DFT results

vdW-DF-C09 predicts that a (110) film of La5ScZn4 (about 8 Å thick) has an electronic density of states near the Fermi level (within about 0.2 eV) of 1.090 states/eV per atom. r2SCAN meta-GGA predicts that NbCrTe5 (P21/m) (remark: without LO-TO splitting) has a maximum zone-center phonon frequency (no LO-TO splitting) of 244 cm-1. DFT (PBEsol) gives a sulfur-for-bromine substitution (next to 2 Ca and 1 Mn) in a sheet of Ca₂MnBr₆ (1 in every 18 substituted) (remark: doubtful) an ionization energy of 6.2 eV. r²SCAN+D3(BJ) gives a neutral selenium vacancy defect (site 4 of 4) in trigonal HfPt₃Se₈ (P3̄m1) (simulation box of 36 atoms) a mean outward displacement of first-shell atoms from the defect site of 0.000 Å and a max. displacement of host atoms of 0.124 Å. N12 gives a tellurium-for-antimony substitution in orthorhombic ordered Ga₀.₅Al₀.₅Sb (C222) (Te doping level: 16.7%) an electronic density of states near the Fermi level (within about 0.4 eV) of 0.385 states/eV per atom. HISS gives a neutral tantalum antisite on the molybdenum site in hexagonal TiTaMo₂Co₁₂ (P6̄m2) (simulation box of 48 atoms) an electronic density of states near the Fermi level (within about 0.4 eV) of 0.296 states/eV per atom. DFT (PBEsol) predicts that the (010) surface of NiV2Se4 (C2/m) (5.0 Å film) has a vacuum work function of 5.1 eV. EAM (force field) predicts that the monoclinic Ti₂W(010) surface (P2₁/m) (t_film = 6.7 Å) has a surface energy per unit area of 1.7 J/m^2.